Simulation summary

According to r2SCAN, the asymmetric 53° grain boundary (12 -10 -2 3)/(-4 -6 10 13) in hcp Ru with interstitial C (MLFF-screened site, rank 104 out of 123 counting from the most stable, areal solute concentration 0.77 atoms/nm²) has a nearest-neighbour C–Ru spacing (minimum) of 1.93 Å, a Bader charge q_B of the C impurity of -0.88 e and a V_Vor of solute C of 7.9 Å3.